First-principles data

Compound  Space group  Method  Result
Ru5Nb2ScB2  #65  r2SCAN  mean Sc Bader volume 10.0 Å³; mean Nb Bader volume 12.7 Å³; mean Ru Bader volume 16.7 Å³; mean B Bader volume 7.7 Å³
Mg3Pt4Cu  P4/mmm  r2SCAN  ε_1 at 633 nm -4.5; imaginary permittivity ε″ at 633 nm 18